DFT results

Within HSE06, MgCdZn2Si2O8 [C2/m, monoclinic] is found to have a computed E_g of 4.10 eV.
Within PBE, a FeAs4(001) slab [C2/c, monoclinic] (20.7 Å film) (remark: doubtful: it includes the strain energy of another functional's geometry) is found to have a γ_surf of 0.53 J/m^2.
an ordered Hf0.5Zr0.5Se2(010) slab [P2_1/m, monoclinic] (7.9 Å film) was studied in HSE06@PBE, where its computed E_g equals 1.79 eV.
Within PBEsol, a rock-salt HfN(110) slab [Fm-3m, cubic] (8.0 Å film) (remark: doubtful) is found to have an electronic DOS in a window of about ±0.2 eV centered on the Fermi energy of 0.563 states/eV per atom.
Within PBEsol, the In_Zn defect in wurtzite ZnSe (1 in 18) (remark: doubtful) is found to have a total spin moment per cell of 0.258 Bohr magnetons and a highest spin moment of any atom of 0.066 Bohr magnetons.
Within PBE, a CdSnMoO6(11-20) slab [P312, trigonal] (5.3 Å film) is found to have a γ_surf of 0.64 J/m^2.
a zinc-blende GaAs(110) slab [F-43m, cubic] (14.2 Å film) was studied in PBE, where its γ_surf equals 0.57 J/m^2. As measured, it has a surface energy of 0.87 J/m² ((110) face, fracture energy, fracture experiments).
Within SevenNet-l3i5 (machine-learned potential), Na2ZnGeO4 [C2/m] is found to have a bulk elastic modulus of 109 GPa.
Within PBEsol, the (10-10) surface of Pt2Al3 [P-3m1] (3.6 Å film) is found to have a γ_surf of 2.12 J/m^2.
Within PET-OMat-S (machine-learned potential), the N_Al^0 defect (next to 4 P) in Ga3Al2NP4 [Cm, monoclinic] (30-atom cell, from the pure elements) is found to have an E_form of 4.11 eV.
Within PBE, KRb5F6 [C2/m] (remark: doubtful: it includes the strain energy of another functional's geometry) is found to have an excess enthalpy over a mechanical mixture of Fm-3m KF and Fm-3m RbF of 4.077 meV per atom.
a monoclinic HfO2(010) slab (5.2 Å film) was studied in PBE (remark: doubtful: the cell's symmetry or starting geometry may have kept it from a lower structure), where its γ_surf equals 2.39 J/m^2.
Within r²SCAN, Pt substituting for Ni in NiSi [Pmmn] (1 in 16) is found to have an electronic DOS in a window of about ±0.4 eV centered on the Fermi energy of 0.255 states/eV per atom.
Ti5CN4 [C2/m, monoclinic] was studied in PBEsol, where its electronic DOS in a window of about ±0.4 eV centered on the Fermi energy equals 0.363 states/eV per atom.
a B3 BeTe(110) slab (6.0 Å film) was studied in HSE06, where its computed minimum direct band gap equals 2.610 eV. In experiments on bulk BeTe (zinc blende, F-43m), the smallest direct gap is 4.1 eV (300 K, optical reflection).
Within PBEsol, a γ′-NbCo3(111) slab (4.1 Å film) is found to have an electronic DOS in a window of about ±0.2 eV centered on the Fermi energy of 1.947 states/eV per atom.